{"formula": "TiTaCAl", "sg": "R3m", "case": "-1.5% uniaxial strain along [11-20]", "xc": "PET-MAD-S 1.6 (machine-learned potential)", "volume [Å³/atom]": 13.9}
{"formula": "V2MoRu3Si3 (vanadium molybdenum ruthenium silicide)", "sg": "Amm2", "case": "same cell size and shape as Ta2MoRu3Si3", "xc": "DFT (PBEsol)", "density of states within about 0.2 eV of the Fermi level [states/eV per atom]": 1.037}